Formula; System; Method; Remark; Result
F-terminated m-HfO2(-111) (18.3 F nm⁻²); Si atom (bonded to 4 O) of intact adsorbed Si(OEt)4, surface coverage 0.76 nm⁻²; r2SCAN ΔSCF on r2SCAN+rVV10 geometries; "not checked against measurements; the surface is metastable, as it has a lower form; a bond of the surface opens"; "core-level Si 2p3/2 binding-energy shift (relative to Si bonded to 4 O in gaseous Si(OEt)4) 2.21 eV; initial-state part of the Si 2p3/2 shift (relative to Si bonded to 4 O in gaseous Si(OEt)4) 3.02 eV; final-state (screening) part of the Si 2p3/2 shift (relative to Si bonded to 4 O in gaseous Si(OEt)4) -0.81 eV"
clean (100) surface of germanium with p(2×2) ordering of buckled dimers; "Si atom (in Cl3Si; bonded to 3 Cl, and to Ge of the surface; one of 2 alike) of the adsorbed product of the step Si2Cl6 → SiCl3* + SiCl3* (SiCl3 = trichlorosilyl), surface coverage 0.78 nm⁻²"; HSE06 ΔSCF on r2SCAN+rVV10 geometries; "not checked against measurements; the product may have lower forms"; core-level Si 2p3/2 binding-energy shift (relative to Si bonded to 3 Cl and Si in gaseous Si2Cl6) -2.29 eV
bare β-Si3N4(0001); Si atom (bonded to 2 H and 2 N, and to N of the surface) of intact adsorbed SiH2(NEt2)2, coverage 0.67 per nm²; HSE06 ΔSCF on r2SCAN+rVV10 geometries; "not checked against measurements; the surface is metastable, as it has a lower form; partly dissociated, with a bond stretched by over 18%; at best metastable, as a reacted form is lower"; core-level Si 2p3/2 binding-energy shift (relative to Si bonded to 2 H and 2 N in gaseous SiH2(NEt2)2) 0.65 eV
clean InP(110) surface; "Si atom (in Cl3Si; bonded to 3 Cl, and to P of the surface) of reacted SiCl4 (split into Cl3Si (on P) and Cl (on In)), surface coverage 0.68 nm⁻²"; HSE06 ΔSCF on r2SCAN+rVV10 geometries; "not checked against measurements; other products may be lower"; core-level Si 2p3/2 binding-energy shift (relative to Si bonded to 4 Cl in gaseous SiCl4) -2.29 eV